{"formula": "TaPt2S2Se4", "sg": "Cm", "case": "neutral S vacancy (next to 2 Pt and 1 Ta), 27-atom cell", "xc": "r2SCAN meta-GGA", "density of states within about 0.4 eV of the Fermi level [states/eV per atom]": 0.349}
{"formula": "CoPdCuSn", "sg": "P3m1", "case": "Ni substituting for Co, 1 in 9", "xc": "HSE06 hybrid DFT", "substitution energy [eV]": -1.53}
{"formula": "MgO", "sg": "Fm3̄m, no. 225", "case": "Ca-on-Mg substitution, 1 out of 27", "measured": "undoped MgO (NaCl type, Fm-3m): band gap = 8.0 eV", "xc": "HSE06 hybrid DFT", "calculated widest gap near the Fermi level [eV]": 6.432, "calculated gap between filled and empty levels [eV]": 6.432}
{"formula": "CdSiP₂ chalcopyrite", "case": "Mo-on-Cd substitution, 1 out of 10", "xc": "SOGGA11", "calculated gap between filled and empty levels [eV]": 0.374}